Computed values

* the aqueous cleavage of the Si-N bond of Si(NHSiH3)(NH2)2-NHSiH3 (a cluster model of silicon nitride) by HF2⁻ with NH4⁺, 3 further explicit waters, etchant at 1 mol/L, its parts already together, an alternative to the lowest path found, associative path: r²SCAN-D4/SMD//B3LYP-D4 (remark: this method missed its lab check; ωB97M-V's Si-N barriers are far below those from measured etch rates) Gibbs energy barrier at 25 °C (largest rise from the reactants or any minimum reached first) 53.7 kJ/mol
* pristine (001) facet of monoclinic-phase HfO$_{2}$, ordered monolayer of the thiol C7H8S (R-SH → RS* + H*, R = benzyl, H* on a surface anion), 2-molecule cell, 3.79 molecules/nm²: r²SCAN+rVV10 on rev-vdW-DF2 geometries (remark: not checked against measurements; the surface may rebuild to a lower form) reaction energy per molecule (from the uncoated surface and the gas, negative if favourable) -2.14 eV
* Si$_{2}$Ti (Cmcm, No. 63), vacancy-assisted Ag migration, substituting for Si, with an Si vacancy partner, cell setting a < c < b: PBEsol on r²SCAN geometries (remark: the same calculation in r2SCAN missed its lab check) activation energy of diffusion at a fixed vacancy concentration 0.90 eV
* protonolysis reaction SiCl$_{2}$F$_{2}$(g) + HF(g) → SiClF$_{3}$(g) + HCl(g): ωB97X-D3(BJ) reaction entropy at 298 K and 1 bar -2.1 J/(mol K), zero-point contribution to the reaction enthalpy -3.2 kJ/mol
* gaseous MnOCl2, name: dichlorooxomanganese: binary-encounter-Bethe (BEB) theory on G0W0 levels//ωB97X-D3(BJ) (remark: not checked against measurements) total electron-impact ionization cross section at 12 eV 0.0315 Å², total electron-impact ionization cross section at 15 eV 1.15 Å², total electron-impact ionization cross section at 20 eV 3.69 Å², total electron-impact ionization cross section at 30 eV 7.13 Å², total electron-impact ionization cross section at 50 eV 10.2 Å², total electron-impact ionization cross section at 70 eV 11.0 Å²
* P substituting for Al at the Σ5 (310)[001] symmetric tilt grain boundary in θ-CuAl2, 1.1 solute atoms per nm²: LAK + Landauer transport (remark: the same calculation in r2SCAN missed its lab check on pure metals' clean boundaries; may include another fault beside the boundary; may not be converged) specific resistance added to the clean boundary's 0.153 fΩ m², specific resistance 0.677 fΩ m², mean electron reflection probability 38.1 %, Landauer conductance per area 0.5632 ×10¹⁵ S/m²
* antipolar orthorhombic Pbca Hf$_{0.5}$Zr$_{0.5}$O$_{2}$ with cation fractions of 6.25% barium and 12.5% tantalum, stress-free, Hf$_{13}$Zr$_{13}$Ta$_{4}$Ba$_{2}$O$_{64}$ SQS supercell, one configuration: r²SCAN+rVV10 mean Bader charge of Ta 3.02 e, mean Bader charge of Hf 2.73 e, mean Bader charge of Zr 2.68 e, mean Bader charge of Ba 1.53 e, mean Bader charge of O -1.34 e
* amorphous oxide of In and Zn in the atomic ratio 1:1, O atom (bonded to 3 In and 1 Zn; 3.85 Å from the defect) at interstitial H (charge -1; as H on metal; nearest metals Zn at 1.6 Å, In at 2.0 Å, In at 2.7 Å, Zn at 2.7 Å and Zn at 2.8 Å): HSE06 on r²SCAN geometries (remark: such values missed their lab check; a learned potential made the glass; usually not the lowest form at this charge; includes a lasting rearrangement of the glass) quadrupole coupling C_Q of ¹⁷O -2.48 MHz
* clean Pt(111), surface Pt atom (bonded to 9 Pt, and to O of the adsorbate; 0.1 Å above the adsorbate-free surface's top heavy atom) beside intact adsorbed HCOOH, adsorbate coverage of 0.94 per nm²: RPBE ΔSCF on r²SCAN+rVV10 geometries core-level Pt 4f7/2 binding energy (from the Fermi level, calibrated to one measured line) 71.02 eV, core-level Pt 4f7/2 binding-energy shift (relative to the substrate's own line) -0.05 eV
* clean Re(0001), ordered monolayer of the amine C18H39N (R-NH2 → RNH2*, R = octadecyl), 2-molecule cell, 4.36 molecules/nm²: BEEF-vdW on rev-vdW-DF2 geometries (remark: not checked against measurements) reaction energy per molecule (from the uncoated surface and the gas, negative if favourable) -1.71 eV, work function of the uncoated surface 5.23 eV
* amorphous oxide of Ga and Zn in the atomic ratio 2:1, Ga atom (bonded to 4 O; 1.96 Å from the defect) at an O vacancy with one H 3.4 Å away (charge +1; as H on metal; the missing O was bonded to 2 Ga and 1 Zn; the metals nearest to the vacant site are Ga at 1.7 Å, Ga at 2.0 Å, Zn at 2.1 Å, Ga at 3.3 Å and Zn at 3.4 Å): LAK on r²SCAN geometries (remark: such values missed their lab check; a learned potential made the glass) quadrupole coupling C_Q of ⁷¹Ga -16.1 MHz
* amorphous mixed oxide of indium, gallium and zinc in the atomic proportions 2:1:1, In atom (bonded to 6 O; 3.72 Å from the defect) at an O vacancy with one H 2.1 Å away (charge -1; as H on metal; the missing O was bonded to 2 In and 1 Ga; the metals nearest to the vacant site are Ga at 1.5 Å, In at 1.7 Å, In at 2.3 Å, Ga at 3.8 Å and In at 3.9 Å): HSE06 on r²SCAN geometries (remark: such values missed their lab check, which had only other elements; a learned potential made the glass; metals trap two of the electrons, and in HSE06 such forms are almost never as stable as charge +1) quadrupole coupling C_Q of ¹¹⁵In 247 MHz
* WC (P-6m2), Ar trapped at a vacancy of W, Ar next to 6 C and 7 W: r2SCAN vibrational energy ħω of Ar in the fixed host (lowest of three modes) 29 meV, vibrational energy ħω of Ar in the fixed host (middle of three modes) 29 meV, vibrational energy ħω of Ar in the fixed host (highest of three modes) 37 meV
* AlN, complex of a Ga dopant on an Al site and interstitial N (Ga$_\text{Al}$–N$_\text{i}$), charge +1, spin 1, about Cs symmetry, nucleus: Al with 4 N at 1.84 to 1.88 Å, 2.62 Å from the atom with the most spin, mean of 2 alike: HSE06 (remark: the isotropic part lacks core polarization) principal ²⁷Al hyperfine value (smallest in size) 17.9 MHz, principal ²⁷Al hyperfine value (middle in size) 18.2 MHz, principal ²⁷Al hyperfine value (largest in size) 31.5 MHz
* amorphous mixed oxide of indium, gallium and zinc in the atomic proportions 2:3:1, O atom (bonded to 1 In, 1 Ga and 1 Zn at 1.91 to 2.14 Å), quenched, defect-free, sample ID 7: r²SCAN with semicore states (remark: such values missed their lab check; a learned potential made the glass) quadrupole coupling C_Q of ¹⁷O 2.96 MHz
* fluorinated wz-ZnO(10$\bar{1}$0), 11.9 F nm⁻², ligand transfer F* + SiF3Cl → Cl* + SiF4, which hands Cl to a top Zn atom (originally bonded to 4 F and 1 O), 1.34 nm² slab cell: RPBE//r²SCAN+rVV10 (remark: r2SCAN+rVV10 missed its lab check on barriers; a higher saddle may lie on the way; other bonds change too; the product has a lower form; the saddle covers only a later part of the step; the saddle may be that of another motion; the surface is metastable, as it has a lower form) overall barrier (largest rise from any state to a later one, desorption included) 1.85 eV
* amorphous In-Ga-Zn oxide (In:Ga:Zn = 4:1:1), O atom (bonded to 3 In and 1 Zn; 2.96 Å from the defect) at an O vacancy (charge 0; the missing O was bonded to 3 In and 2 Zn; nearest metals In at 1.5 Å, In at 2.3 Å, In at 2.4 Å, Zn at 2.4 Å and Zn at 2.5 Å): r2SCAN (remark: not checked against measurements; a learned potential made the glass; with the core hole its sign may differ) initial-state O 1s binding-energy shift (relative to its element's mean in the defect-free film) 0.46 eV, initial-state O 1s binding-energy shift (relative to the same atom without the defect) 0.08 eV
* TaSi2 (P6222), dissolved Fe, rich limits set by the pure elements or spontaneous vacancies, ignoring other compounds: r2SCAN (remark: not checked against measurements) equilibrium activation energy of diffusion as an interstitial, from its most stable site (Ta-rich) 4.01 eV, equilibrium activation energy of diffusion as an interstitial, from its most stable site (Si-rich) 3.64 eV
* gas-phase protolysis Ti(N(CH3)2)4 + (CH3)2NNH2 → Ti(CH3N(CH3)NH)(N(CH3)2)3 + HN(CH3)2: PBE0-D3(BJ)//ωB97X-D3(BJ) (remark: the same calculation in ωB97M-V missed its lab check on transition metals' reaction enthalpies) reaction enthalpy at 298 K -20.1 kJ/mol
* clean β-Si$_{3}$N$_{4}$(0001) surface, surface Si atom (bonded to 3 N, and to N of the adsorbate; 0.3 Å below the adsorbate-free surface's top heavy atom; one of 3 alike) beside intact adsorbed ZrCp(NMe2)3, adsorbate coverage of 0.67 per nm²: r²SCAN+rVV10 (remark: the surface is metastable, as it has a lower form; partly dissociated, with a bond stretched by over 18%) shortest bond length Si-N 1.69 Å, longest bond length Si-N 1.78 Å, bond length Si-N (to the adsorbate) 1.78 Å
* Sn in place of Zn at the 180° domain wall on (21-30) in wurtzite ZnO, an IDB* with a kink every 2½ cells, whose step moves those kinks, charge +2, one defect per 89 Å² of wall: LDA on r²SCAN+rVV10 geometries (remark: not checked against measurements; uncorrected for its images' field, which can attract the wall) binding energy to the wall (positive if they attract) 0.309 eV, size of its energy difference between the two domains 0.001 eV
* amorphous oxide of In and Zn in the atomic ratio 1:5, O atom (bonded to 1 In and 3 Zn at 1.96 to 2.11 Å), quenched, defect-free, sample ID 3: LAK on r²SCAN geometries (remark: such values missed their lab check; a learned potential made the glass) quadrupole coupling C_Q of ¹⁷O -2.52 MHz
* gaseous InI3, name: indium triiodide: G0W0@ωB97X-D3(BJ)//ωB97X-D3(BJ) (remark: not checked against measurements) binding energy of occupied level 2 (counted from the highest, with levels of like energy grouped) 10.0 eV, binding energy of occupied level 3 (counted from the highest, with levels of like energy grouped) 10.1 eV, binding energy of occupied level 4 (counted from the highest, with levels of like energy grouped) 10.7 eV, binding energy of occupied level 5 (counted from the highest, with levels of like energy grouped) 11.4 eV, binding energy of occupied level 6 (counted from the highest, with levels of like energy grouped) 14.1 eV, binding energy of occupied level 7 (counted from the highest, with levels of like energy grouped) 21.0 eV
* amorphous oxide of Ga and Zn in the atomic ratio 1:5, O atom (bonded to 1 Ga and 2 Zn; to 1 Ga and 3 Zn without the defect; 3.06 Å from the defect) at an O vacancy with one H 2.8 Å away (charge -1; as H on metal; the missing O was bonded to 1 Ga and 2 Zn; the metals nearest to the vacant site are Zn at 1.5 Å, Ga at 1.6 Å, Zn at 1.9 Å, Zn at 3.2 Å and Zn at 3.5 Å): r2SCAN (remark: not checked against measurements; a learned potential made the glass; metals trap two of the electrons, and in HSE06 such forms are almost never as stable as charge +1; without the cell's charged background, about 0.2 eV higher per unit of positive charge; with the core hole its sign may differ) initial-state O 1s binding-energy shift (relative to its element's mean in the defect-free film) -0.17 eV, initial-state O 1s binding-energy shift (relative to the same atom without the defect) -0.35 eV
* Si$_{2}$Cl$_{6}$* → SiCl$_{2}$SiCl$_{3}$* + Cl* on Co/Si-terminated CoSi(100) with 2.6 acac per nm², 1.56 nm² cell, acac: acetylacetonate: harmonic transition-state theory on RPBE//rev-vdW-DF2 (remark: getting through the layer probably has a higher barrier; may be too fast, as any rise to the separated fragments isn't counted) log10 of the reaction probability per collision from the gas (300 °C, if the layer doesn't block it) -27.4
* gaseous Sn(O2CH)2, name: bis(formato)tin: G0W0@ωB97X-D3(BJ)//ωB97X-D3(BJ) (remark: not checked against measurements) binding energy of occupied level 8 (counted from the highest, with levels of like energy grouped) 16.3 eV, binding energy of occupied level 9 (counted from the highest, with levels of like energy grouped) 16.7 eV, binding energy of occupied level 10 (counted from the highest, with levels of like energy grouped) 17.3 eV, binding energy of occupied level 11 (counted from the highest, with levels of like energy grouped) 20.5 eV, binding energy of occupied level 12 (counted from the highest, with levels of like energy grouped) 21.0 eV, binding energy of occupied level 13 (counted from the highest, with levels of like energy grouped) 30.7 eV
* amorphous oxide of In and Ga in the atomic ratio 1:5, Ga atom (bonded to 5 O; 3.09 Å from the defect) at an O vacancy with two H 4.0 and 5.8 Å away (charge +2; as one H on metal and a hydroxyl; the missing O was bonded to 3 Ga; the metals nearest to the vacant site are Ga at 2.1 Å, Ga at 2.2 Å, Ga at 2.6 Å, Ga at 2.8 Å and Ga at 3.0 Å): HSE06 on r²SCAN geometries (remark: such values missed their lab check; a learned potential made the glass; includes a lasting rearrangement of the glass) quadrupole coupling C_Q of ⁷¹Ga 10.5 MHz
* the gas-phase reaction MoCl3(NMe2)2 → MoCl3(NMe2) + NMe2: a collision-limit estimate on PBE0-D3(BJ) (remark: not checked against measurements) log10 of an upper bound on the high-pressure rate constant in s⁻¹ (200 °C) -0.6, log10 of an upper bound on the high-pressure rate constant in s⁻¹ (300 °C) 2.8
* clean Cu(111), N atom (in C2H6N; bonded to 2 C, and to 2 Cu of the surface) of the adsorbed product of the step Ta(NMe2)5 → Ta(NMe2)4* + NMe2*, adsorbate coverage of 1.14 per nm²: r²SCAN+rVV10 (remark: the product may have lower forms) shortest bond length N-C 1.45 Å, longest bond length N-C 1.46 Å, shortest bond length N-Cu (to the surface) 2.03 Å, longest bond length N-Cu (to the surface) 2.05 Å, height above the adsorbate-free surface's top heavy atom 1.8 Å
* orthorhombic Sb$_{2}$Se$_{3}$ (Pnma, No. 62), Sn dopant on a Se site (Sn$_\text{Se}$), Wyckoff position 4c, coordinated by 3 Sb at an average distance of 2.87 Å: r²SCAN+rVV10 distance from the Sn atom to its nearest neighbour, Se (charge +4) 2.69 Å, displacement of the Sn atom from the lattice site (charge +4) 1.57 Å, distance from the Sn atom to its nearest neighbour, Se (charge +2) 2.64 Å, displacement of the Sn atom from the lattice site (charge +2) 1.58 Å, distance from the Sn atom to its nearest neighbour, Se (charge 0) 2.82 Å, displacement of the Sn atom from the lattice site (charge 0) 0.73 Å
* aqueous Si-Br bond hydrolysis in the halogen-etched Si model cluster Si(SiH$_{3}$)$_{3}$-Br, cluster-continuum, 1 added explicit waters, pure H2O, addition–elimination via an adduct: ωB97M-V/C-PCM//B3LYP-D4 (remark: this method missed its lab check; no saddle was found, so a constrained structure stands in for it) Gibbs energy of the second transition state relative to the separated reactants (Si-Br breaks and H transfer, 25 °C) 62.5 kJ/mol
* H/Si$_{0.5}$Ge$_{0.5}$(100)-(2×1) at a coverage of 1 H per dimer atom, recoil ejection of H from the surface, H on top of the slab with 1 H-Ge bond to the surface, kicked 50° off the outward normal along a random unobstructed azimuth, 1.22 nm² lateral cell, 0 K: r2SCAN length of its H-Ge bond to the surface (before the kick) 1.54 Å, Bader charge of the kicked H (before the kick) -0.28 e